We ran DFT (PBEsol) on ordered Ba₀.₅Ca₀.₅Sb₂O₆ in #162 (-1.6% biaxial strain in the (0001) plane) and found that its volume is 14 Å³/atom.
When CsCl-type LuHg is calculated with DFT (r2SCAN), the density of states within about 0.2 eV of the Fermi level is 0.571 states/eV per atom and the mean Fermi velocity is 6.311 10⁵ m/s.
We ran optB86b-vdW on Al₂NP in #160 (+1.5% biaxial strain in the (0001) plane, other dimensions held) and found that its computed band gap is 0.0 eV.
We ran DFT-LDA on ordered In₀.₄Al₀.₆As in #160 (+3% biaxial strain in the (0001) plane) and found that its hole mass (harmonic mean over directions) is 0.114 m_e, its energy relative to the unstrained cell is 18.28 meV/atom and its mean in-plane stress, positive in tension is 3.914 GPa.